Simulation summary

Q: What does DFT-r2SCAN give for Mg2GeSiN4 (Pmn21)?
A: The shear modulus μ is 93 GPa and the Young modulus is 236 GPa.